Calculated properties

Within rev-vdW-DF2, N₂ adsorbed on Ir(111) with an F precoverage of 13.6 nm⁻² (supercell area of 1.03 nm²) is found to have a minimum adsorbate–surface N–Ir distance of 1.99 Å and a nitrogen–nitrogen bond length in the adsorbate of 1.11 Å.
Within rev-vdW-DF2, the band of the Si-O stretch of OH bonded to Si (mixed with the bend of OH bonded to Si; the higher in wavenumber of 2 such; one mode per cell) at the reacting site after the step O-H* + SiMe3Cl → O-SiMe3* + HCl on amorphous SiO₂ slab bearing 4.1 OH per square nanometer of surface (1.5 nm² surface cell) (remark: not checked against measurements; one small patch, and a learned potential made the glass; the product may have lower forms) is found to have an IR intensity per cell from the dynamic dipole normal to the surface of 110 km/mol.
The band of the N-H stretch of hydrogen-bonded NH2 bonded to Al (one mode per cell) at the reacting site after the step N-H* + SiMe3(NMe2) → N-SiMe3* + HNMe2 on (101̄0) face of AlN whose topmost Al atoms each carry one NH₂ and whose topmost N atoms each carry one H (0.9 nm² surface cell) was studied in GGA-PBEsol (remark: the product may have lower forms), where its d_avg of the bonds involved in the stretching mode equals 1.031 Å.
the O-site N dopant in amorphous InGaZnO (In/Ga/Zn = 4/1/1) (O site, d(In–O) = 2.11, 2.11, 2.11 Å in the defect-free cell, EF = E_CBM, chemical potentials from ½N₂ and ½O₂) was studied in HSE06 (relaxed in HSE06) (remark: a learned potential made the glass; not checked against measurements, and a related check on crystals missed; one site in one model; may include the glass's own relaxation), where its energy of formation for charge state +1 equals 5.88 eV, its energy of formation for charge state 0 equals 4.75 eV and its energy of formation for charge state -1 equals 4.03 eV.
Within HSE06 on r2SCAN geometries, an O atom (bonded to 1 In and 3 Zn; 3.37 Å from the defect) at an O vacancy (charge 0; the missing O was bonded to 4 In; nearest metals In at 1.7 Å, In at 1.8 Å, In at 2.5 Å, Zn at 2.9 Å and In at 2.9 Å) in amorphous In-Zn oxide (In:Zn = 1:2) (remark: such values missed their lab check; a learned potential made the glass; includes a lasting rearrangement of the glass) is found to have a ¹⁷O C_Q of 4.09 MHz.
a shorted capacitor of tetragonal (P4mm) PbTiO3 (001) between Pt(001) electrodes (17 cation planes thick, ending in TiO2, fcc Pt strained to fit the film, abrupt single-domain model, with Hf in place of all the outermost cations at its top interface) was studied in r2SCAN+rVV10 (remark: not checked against measurements), where its average electron barrier of the two contacts, poled up minus poled down equals 0.86 eV, its energy per unit area for upward polarization relative to downward equals -0.98 J m⁻² and its VTE at which both polarities are equally favorable in energy (first-order estimate) equals 0.51 V.
Within ωB97X-D3(BJ), gaseous Ru(NH2)Cp(CO)2 is found to have a dipole moment of 2.73 D.
tetragonal (P42/nmc) Hf0.5Zr0.5O2 with La on 12.5% of the cation sites, Ce on 6.25% of the cation sites and compensating vacancies on 3.12% of the O sites (stress-free, one quasi-random Hf13Zr13La4Ce2O62 cell) was studied in r2SCAN+rVV10 (remark: this method missed its lab check; the tetragonal cell is distorted, and is tetragonal only on average), where its direction-averaged clamped-strain static permittivity equals 31.6, its smallest principal value of εr^S (static) equals 25.0, its intermediate principal value of the clamped static dielectric tensor equals 33.3 and its largest principal static dielectric constant at fixed strain equals 36.4.